First-principles data

With r²SCAN+rVV10 with HSE06 band edges, we obtain for the Ni (111)/Bi2O3 (−101) interface an electron barrier of 1.46 eV. Calculations on the Ir (111)/corundum-structured Al2O3 (0001) interface with r²SCAN+rVV10 with HSE06 band edges yield an electron barrier of 6.07 eV. Calculations on Fm-3m Pb(100) on Ibam SiS2(010) with r²SCAN+rVV10 with HSE06 band edges (remark: this method failed a lab check: a barrier's change between two metals on one substrate) yield an electron barrier of 0.828 eV and a hole barrier of 3.05 eV. Calculations on orthorhombic ScAlN2 (010) [wurtzite (10-10)] covered by fcc Au (110), fit 3 with r²SCAN+rVV10 with HSE06 band edges (remark: this method failed a lab check: a barrier's change between two metals on one substrate) yield an electron barrier of 2.68 eV and a hole barrier of 1.53 eV. Calculations on Cmcm ZrGe2(010) on Amm2 BaTiO3(010) with r²SCAN+rVV10 with HSE06 band edges (remark: this method failed a lab check: a barrier's change between two metals on one substrate) yield an electron barrier of 0.174 eV and a hole barrier of 3.34 eV. Calculations on cubic Mg2Sn (111) covered by tetragonal NbAs (103), fit 2 with r²SCAN+rVV10 with HSE06 band edges (remark: this method failed a lab check: a barrier's change between two metals on one substrate) yield an electron barrier of 0.129 eV and a hole barrier of -0.0875 eV. Calculations on rhombohedral Y6WO12 (10-11) covered by tetragonal TiAl (101) with r²SCAN+rVV10 with HSE06 band edges (remark: this method failed a lab check: a barrier's change between two metals on one substrate) yield an electron barrier of 0.208 eV and a hole barrier of 4.21 eV. Calculations on AlAs (001) covered by TiN with r²SCAN with HSE06 band edges (remark: this method failed a lab check: a barrier's change between two contacts on one III–V crystal; this method failed a lab check: a barrier's change between two nitrides or other such compounds on Si or Ge) yield an electron barrier of 1.12 eV and a hole barrier of 0.872 eV. Calculations on In2AsP (001) covered by Zn with r²SCAN with HSE06 band edges (remark: this method failed a lab check: a barrier's change between two contacts on one III–V crystal; this method failed a lab check: a barrier's change between two nitrides or other such compounds on Si or Ge) yield an electron barrier of -0.0457 eV and a hole barrier of 0.796 eV. Calculations on amorphous GeO2 on GaN with r²SCAN with hybrid band edges (remark: a learned potential made the glass; this method failed a lab check: barrier for electrons) yield an electron barrier of 1.08 eV. Calculations on cubic Gd2O3 (110) covered by fcc Pt (110) with r²SCAN+rVV10 with HSE06 band edges (remark: this method failed a lab check: a barrier's change between two metals on one substrate; 4f levels left out) yield an electron barrier of 2.30 eV and a hole barrier of 3.09 eV. Calculations on the Ag (001)/BiOCl (001) interface with r²SCAN+rVV10 with HSE06 band edges yield an electron barrier of -0.115 eV. With r²SCAN+rVV10 with HSE06 band edges, we obtain for Ta(110) on Sr-ended SrHfO3(010) (orthorhombic perovskite structure) an electron barrier of 1.23 eV. Calculations on CoSi on CdZnTe2(110) with r²SCAN with HSE06 band edges (remark: this method failed a lab check: a barrier's change between two contacts on one III–V crystal; this method failed a lab check: a barrier's change between two nitrides or other such compounds on Si or Ge) yield an electron barrier of 0.469 eV and a hole barrier of 1.01 eV. Calculations on the Pd (111)/polar orthorhombic hafnia-structured HfO2 (100) interface with r²SCAN+rVV10 with HSE06 band edges yield an electron barrier of 2.44 eV. Calculations on Fm-3m Ca(100) on I-42d CaGeN2(001) with r²SCAN+rVV10 with HSE06 band edges (remark: this method failed a lab check: a barrier's change between two metals on one substrate) yield an electron barrier of 2.07 eV and a hole barrier of 1.94 eV. With r²SCAN+rVV10 with HSE06 band edges, we obtain for the TiTe2/MoSSe monolayer (Se side down) junction (remark: this method failed a lab check: a barrier's change between two contacts, against spectra) an electron barrier of 1.30 eV and a hole barrier of 0.643 eV. With r²SCAN+rVV10 with HSE06 band edges, we obtain for cubic InSb (111)B covered by α-Ti3AlC2 (0001), fit 2 (remark: this method failed a lab check: a barrier's change between two metals on one substrate) an electron barrier of 0.0332 eV and a hole barrier of 0.0556 eV. Calculations on lorándite TlAsS2 (001) covered by fcc Al (110) with r²SCAN+rVV10 with HSE06 band edges (remark: this method failed a lab check: a barrier's change between two metals on one substrate) yield an electron barrier of 0.969 eV and a hole barrier of 1.19 eV. With r²SCAN+rVV10 with HSE06 band edges, we obtain for trigonal BaMg2P2 (10-11) covered by orthorhombic Fe3C (110) (remark: this method failed a lab check: a barrier's change between two metals on one substrate) an electron barrier of -0.00381 eV and a hole barrier of 1.76 eV. With r²SCAN+rVV10 with HSE06 band edges, we obtain for β-BeO2H2 (001) covered by orthorhombic LaRh (010) (remark: this method failed a lab check: a barrier's change between two metals on one substrate) an electron barrier of 1.76 eV and a hole barrier of 5.85 eV. With r²SCAN with HSE06 band edges, we obtain for Mo2C on Si(001) (remark: this method failed a lab check: a barrier's change between two nitrides or other such compounds on Si or Ge) an electron barrier of 0.420 eV and a hole barrier of 0.699 eV. With r²SCAN+rVV10 with HSE06 band edges, we obtain for tetragonal PbTiO3 (100) covered by monoclinic Ni3Sn4 (001) (remark: this method failed a lab check: a barrier's change between two metals on one substrate) an electron barrier of 0.471 eV and a hole barrier of 2.39 eV. Calculations on cubic CaO (100) covered by bcc Na (100) with r²SCAN+rVV10 with HSE06 band edges (remark: this method failed a lab check: a barrier's change between two metals on one substrate) yield an electron barrier of 1.63 eV and a hole barrier of 3.68 eV.